Computed values

Crystal & System & Functional & Remark & Result \\
\hline
fluorinated TiO2(101) (anatase) bearing 5.2 terminal F/nm² and 5.2 bridging F/nm² & etch step *TiF + *O + HF(g) + HF(g) → *TiF-F + *O-H + HF(g), where F is shared with Ti (HF splitting its H-F bond over TiF and O, with a second HF as the proton's relay), at a site with one Ti that starts bonded to O at 1.86, O at 1.93, O at 1.93, O at 1.96, O at 2.00 and F at 1.98 Å, 1.16 nm² cell & r2SCAN+rVV10 & - & slab HOMO energy vs. vacuum before the reaction step -9.69 eV; LUMO level of the slab before the etch step (E_vac = 0) -6.76 eV; top of the slab's occupied states relative to vacuum at the end of the step, with any evolved gas removed -9.56 eV; position of the slab's lowest empty electronic level after the step and loss of any gaseous product (vacuum level set to zero) -6.63 eV \\
H-Si(110) surface with each top Si atom singly terminated & etch step H2O2(g) → H2O (near the surface, with no covalent bond to it) + O (on the site's own Si and its neighbour Si), with the surface's Si-Si (the named bond) parted (the first reaction of H2O2 near the Si-Si chain bond of (*Si)(*SiH)2SiF), in-plane cell area of 1.25 nm² & r2SCAN+rVV10 & its k-points omit Γ, so the gap may be too wide & slab HOMO energy vs. vacuum before the reaction step -5.45 eV; LUMO level of the slab before the etch step (E_vac = 0) -3.37 eV \\